According to PBE0-D3(BJ)/SMD//B3LYP-D4 with no outer waters, the aqueous conversion of [Cu(C6H5N3)(H2O)5]²⁺ (octahedral, doublet, ligand bound by 1 ring N, protonated at ring N) to [Cu(C6H5N3)(H2O)4]²⁺ (square pyramidal, doublet, ligand bound by 1 ring N, protonated at ring N) (balanced by liquid water; ligand, in any protonation state: benzotriazole) (remark: not checked against measurements; a structure keeps a stray imaginary mode) has a change in standard Gibbs free energy at 25 °C of 2.4 kJ/mol.
According to RPBE on rescaled PBEsol geometries, the (210) surface plane of NiAl in Pm-3m (unreconstructed, vicinal to (110), second most stable step-edge termination (PBEsol, mid-range chemical potentials), lowest-coordinated atom 8-fold Ni, deficit of 0.5 Al atoms per period relative to bulk plus terraces) (remark: not checked against measurements) has a surface formation energy (chemical potentials midway between the pure elements' limits) of 1.99 J/m2.
According to r2SCAN+rVV10 on rescaled rev-vdW-DF2 geometries, I in place of one Si atom in the top plane of the Si-terminated C54-TiSi2(111) surface (axes a < b < c, I relaxes off the site) (remark: the same calculation in rev-vdW-DF2 missed its lab check on pure metals; the clean surface is partly reconstructed) has an energy to replace one silicon atom with iodine, referred to gaseous HI less half a molecule of H2 and to solid silicon of -1.62 eV and a segregation energy relative to the equivalent site 4.4 Å below the surface (negative if this site is favored) of -4.41 eV.
At the HSE06 ΔSCF on r2SCAN geometries level, the O atom (of those within 4 Å) whose 1s level changes most at an O vacancy holding one H (charge -1; with two electrons trapped on metals) in amorphous phase of In-Ga-Zn-O with 2:1:1 cation stoichiometry (remark: not checked against measurements; a learned potential made the glass; without the cell's charged background, about 0.2 eV higher per unit of positive charge; most sites may ionize in a larger cell; some sites aren't minima in HSE06; some sites include a lasting rearrangement of the glass; most sites are probably less stable than at charge +1) shows a mean O 1s binding energy of 17 sites minus that of all O atoms in the defect-free film of -0.15 eV, a ΔBE(O 1s) relative to the O mean in the defect-free film (min of 17 sites) of -1.02 eV, an O 1s chemical shift with respect to the average O 1s binding energy in the defect-free film, highest of 17 sites of 0.64 eV, a site-averaged oxygen 1s core-electron binding energy shift (ΔCEBE) for the 4 sites bonded to 2 indium and 1 gallium atoms, relative to the oxygen mean in the defect-free film of 0.12 eV and a ΔEB(O 1s) relative to the O average in the defect-free film (mean of the 3 sites coordinated to 3 In) of -0.81 eV.
According to HSE06+D3(BJ)//r2SCAN+rVV10, the MgO(100)-supported Ni_4 cluster (bare support) (unreacted with the surface) (remark: the same calculation in r2SCAN+rVV10 missed its lab check; the program warned about an electronic state) has an energy of the heaped or upright form less the flat-lying form of 0.19 eV.
At the DD-PBE0 level, nitrogen incorporated in place of oxygen in a low-density amorphous InGaZnO4 network (mass density 5.24 g/cm³) (in place of an O atom that had two Ga neighbors at 1.80 and 1.87 Å and one Zn neighbor at 1.95 Å) (remark: a learned potential made the glass; not checked against measurements, and a related check on crystals missed; a single hole may be bound too weakly; one site in one model) shows an Ec − ε(+1/0) of 2.07 eV, an Ec − ε(0/−1) of 1.02 eV, an ε(+1/0) − Ev of 1.54 eV and an ε(0/−1) − Ev of 2.58 eV.
According to RPBE//rev-vdW-DF2, *Hf(NH3) → *Hf + *NH3 on HfN(100), Hf/N-terminated (remark: this method puts whole depositions too far uphill; the program warned about an electronic state) has a reaction energy at infinite separation of the adsorbed species of 0.24 eV.
According to PBEsol, Sc on Ir's site at the 1/2⟨110⟩ edge dislocation in Ir in Fm-3m (b = 1/2⟨110⟩, ξ ∥ ⟨112⟩, (111) glide plane, defect repeated periodically every 9.4 Å along the line) (remark: the same calculation in r2SCAN missed its lab check in other metals) has a binding energy to the dislocation (positive = attractive) of 0.95 eV.
At the r2SCAN+rVV10 level, F-covered TiN(100) at a coverage of 22.4 F atoms/nm², starting from the clean surface (0.71 nm² surface cell) (remark: a rebuilt layer, which a real surface needn't reach; from a provisional projection; the slab may be too thin) shows an initial-state average ICOHP of the back bonds to N left unbroken, for surface Ti that gains 1 added F neighbors of -3.36 eV and a ⟨ICOHP⟩ of intact Ti–N backbonds, after modification, surface Ti with 1 added F of -3.49 eV.
At the HSE06 on r2SCAN geometries level, an O atom (bonded to 3 Zn; to 4 Zn without the defect; 2.55 Å from the defect) at an O vacancy (charge +2; the missing O was bonded to 4 Zn; nearest metals Zn at 1.9 Å, Zn at 2.4 Å, Zn at 2.7 Å, Zn at 2.8 Å and Ga at 3.1 Å) in amorphous Ga-Zn mixed oxide with a molar Ga-to-Zn ratio of 1:5 (remark: such values missed their lab check; a learned potential made the glass; includes a lasting rearrangement of the glass) shows a ¹⁷O quadrupole coupling C_Q (eQV_zz/h) of 3.86 MHz.
According to r2SCAN+rVV10, a 4-atom Co cluster on Ti(0001) (lowest form found, unreacted with the surface) (remark: this method missed its lab check; the slab's magnetism may be an artefact; its magnetic state differs between methods; the reference is hcp Co, though this method puts fcc lower) has an energy per metal atom referenced to the bulk phase of the metal of 0.42 eV.
At the HSE06 level, an O atom (bonded to 3 Al at 1.74 to 1.93 Å; 2.8 Å from the defect's centre; 3.5 Å into the amorphous Al2O3 from the interface) at an O vacancy (charge 0; 5.4 Å into the amorphous Al2O3 from the interface) in a stack of a-Al2O3 on (-201)-oriented β-Ga2O3 (remark: one small model of the interface; the glass has partly ordered) shows an IAO-derived net atomic charge q(O) in the ground state of -0.89 e.